Computed values

Crystal  Space group  Case  Functional  Remark  Formation energy [eV]
YInZnS3  Cmcm  neutral Y-on-Zn antisite, 36-atom cell, from the pure elements  HSE06  doubtful: the cell's symmetry or starting geometry may have kept it from a lower structure  -1.19
PtPd3Ni4Si8  Pm  neutral silicon monovacancy (site 5 of 6), 32-atom cell, from the pure elements  PBEsol  -  1.60
CdZnS2  F-43m  neutral S interstitial, 32-atom cell, from the pure elements  r²SCAN+D3(BJ)  doubtful: it includes the strain energy of another functional's geometry  1.43
HgZnTe2  P1  neutral Hg vacancy (site 2 of 3), 24-atom cell, from the pure elements  r²SCAN+SOC  doubtful: it includes the strain energy of another functional's geometry  1.42
MgCdZn4S6  R3m  neutral Zn-on-Cd antisite, 48-atom cell, from the pure elements  LDA  doubtful: it includes the strain energy of another functional's geometry  -0.35
LiCuAl2Se4  I-42m  neutral copper monovacancy, 32-atom cell, from the pure elements  r2SCAN  -  0.83
Ca5Ge3  I4/mcm  neutral calcium monovacancy (4-fold site), 32-atom cell, Ge-rich  PET-OMat-S (machine-learned potential)  -  0.75
Ta4W3  I4/mmm  neutral W-on-Ta antisite (next to 9 Ta and 5 W), 35-atom cell, W-rich  PET-MAD-S 1.6 (machine-learned potential)  -  -0.20
Pb4SeTe3  C2/m  neutral tellurium monovacancy (site 1 of 3), 48-atom cell, from the pure elements  r2SCAN  -  2.41
Nb4Ir3Rh  Pmmm  neutral interstitial boron, 32-atom cell, from the pure elements  PET-OMAD-S (machine-learned potential)  -  0.09
Pd7Ag6  R-3m  neutral Ag vacancy (16-fold site), 52-atom cell, Pd-rich  PBEsol  -  1.77
VMn2Al5  I4/mmm  neutral interstitial hydrogen, 32-atom cell, from the pure elements  SOGGA  doubtful: it includes the strain energy of another functional's geometry  0.17
Ba2IrCu  R3m  neutral copper monovacancy, 28-atom cell, from the pure elements  LDA  doubtful: it includes the strain energy of another functional's geometry  0.83
NaGeCl3  R3c  neutral chlorine monovacancy, 30-atom cell, from the pure elements  mBEEF  doubtful: it includes the strain energy of another functional's geometry  3.24
WTi2SnS8  C2/m  neutral Sn-on-Ti antisite, 36-atom cell, from the pure elements  r²SCAN+SOC  doubtful: it includes the strain energy of another functional's geometry  3.24
NaPdPS4  Fmmm  neutral S vacancy, 28-atom cell, from the pure elements  WC  doubtful: it includes the strain energy of another functional's geometry  1.71
Ag4Cu3  R-3m  neutral Ag vacancy (next to 12 Ag), 28-atom cell, Cu-rich  r²SCAN+SOC  doubtful: it includes the strain energy of another functional's geometry  0.72
Al2TaNbO8  Cm  neutral He interstitial, 36-atom cell, from the pure elements  HSE06  -  0.25
RbKSb2S4  C2  neutral S interstitial, 32-atom cell, from the pure elements  PBEsol  -  0.61
YAg5  F-43m  neutral antisite yttrium on the silver sublattice (6-fold site), 24-atom cell, Ag-rich  MS1  doubtful: it includes the strain energy of another functional's geometry  1.64
LaRh6Ge4  P-6m2  neutral germanium monovacancy (9-fold site), 33-atom cell, from the pure elements  HSE06  doubtful: it includes the strain energy of another functional's geometry  4.64
Sb8Se3  C2/m  neutral antimony monovacancy (site 1 of 4), 44-atom cell, Se-rich  LDA  doubtful: it includes the strain energy of another functional's geometry  1.53
Mg5VO6  C2/m  neutral Mg vacancy (site 3 of 3), 36-atom cell, from the pure elements  HSE06  doubtful: it includes the strain energy of another functional's geometry  2.75
Sc2ZrPd3  P4/mmm  neutral zirconium monovacancy, 24-atom cell, from the pure elements  r²SCAN+D3(BJ)  doubtful: it includes the strain energy of another functional's geometry  2.08